At the r2SCAN+SOC level, rhombohedral bismuth iron oxide in R3c shows a Fe orbital moment for magnetization along the c axis of 0.018 μ_B and an orbital moment μL of Fe for spins parallel to the a axis of 0.018 μ_B.
At the r2SCAN+SOC level, La2Fe3Co in R-3m shows a La orbital moment for magnetization along the c axis of -0.014 μ_B, a Fe orbital moment for magnetization along the c axis of 0.051 μ_B, an orbital moment μL of La for spins parallel to the a axis of -0.016 μ_B and an orbital moment μL of Fe for spins parallel to the a axis of 0.046 μ_B.
At the r2SCAN+SOC level, CrCuRh₂ in Pmmm shows a Cr orbital moment for magnetization along the c axis of 0.019 μ_B and a m_orb(Cr) for M ∥ b of 0.001 μ_B.
According to r2SCAN+SOC, FeIr₉Ti₂ in P4/mmm has a Ti orbital moment for magnetization along the c axis of 0.005 μ_B, a Fe orbital moment for magnetization along the c axis of 0.086 μ_B and an orbital moment μL of Fe for spins parallel to the a axis of 0.082 μ_B.
At the r2SCAN+SOC level, Br₆LiRb₂V in C2/m shows a V orbital magnetic moment (spin quantization axis along [0 1 −0.06]) of -0.027 μ_B and a V orbital magnetic moment (spin quantization axis along [0.09 0.05 1]) of -0.034 μ_B.
At the r2SCAN+SOC level, Br₈RbSn₂V in P1̄ shows a V orbital magnetic moment (spin quantization axis along [−0.31 1 0.50]) of -0.030 μ_B and a V orbital magnetic moment (spin quantization axis along [1 0.45 0]) of -0.016 μ_B.
According to r2SCAN+SOC, NiRh2B in Pnma has a Rh orbital moment for magnetization along the c axis of 0.026 μ_B and an orbital moment μL of Rh for spins parallel to the a axis of 0.025 μ_B.
According to r2SCAN+SOC, Cl₆GeMnSn in P3̄1c has a Mn orbital moment for magnetization along the c axis of 0.005 μ_B and a m_orb(Mn) for M ∥ [1 1̄ 0] of 0.005 μ_B.
At the r2SCAN+SOC level, FeGaTi₂ in P4/mmm shows a Ti orbital moment for magnetization along the c axis of -0.014 μ_B, a Fe orbital moment for magnetization along the c axis of 0.029 μ_B and an orbital moment μL of Fe for spins parallel to the a axis of 0.032 μ_B.
At the r2SCAN+SOC level, MnPt₆Ti in P4/mmm shows a Ti orbital moment for magnetization along the c axis of -0.007 μ_B, a Mn orbital moment for magnetization along the c axis of 0.025 μ_B, an orbital moment μL of Ti for spins parallel to the a axis of 0.000 μ_B and an orbital moment μL of Mn for spins parallel to the a axis of 0.026 μ_B.
At the r2SCAN+SOC level, Ni₅Pd₂Pt₅ in C2/m shows a Pd orbital magnetic moment (spin quantization axis along [0.73 0 1]) of 0.004 μ_B and a m_orb(Pd) for M ∥ b of 0.004 μ_B.
According to r2SCAN+SOC, Ti2CrRh in P4/mmm has a Cr orbital moment for magnetization along the c axis of -0.002 μ_B and an orbital moment μL of Cr for spins parallel to the a axis of -0.005 μ_B.
At the r2SCAN+SOC level, Cu₂Pt₃Rh in P4/mmm shows a Rh orbital moment for magnetization along the c axis of 0.050 μ_B, a Cu orbital moment for magnetization along the c axis of -0.007 μ_B, a m_orb(Rh) for M ∥ [110] of 0.020 μ_B and a m_orb(Cu) for M ∥ [110] of -0.008 μ_B.
According to r2SCAN+SOC, Co₃PtSc₄ in Pmmm has a Pt orbital moment for magnetization along the c axis of 0.022 μ_B.
At the r2SCAN+SOC level, MnTe₂Ti₆ in P6̄2m shows a Mn orbital moment for magnetization along the c axis of 0.007 μ_B and an orbital moment μL of Mn for spins parallel to the a axis of 0.007 μ_B.
At the r2SCAN+SOC level, LaCrTeO6 in P-31c shows a Cr orbital magnetic moment (spin quantization axis along [−0.12 −0.16 1]) of -0.025 μ_B and a Cr orbital magnetic moment (spin quantization axis along [1 −0.01 0.01]) of -0.025 μ_B.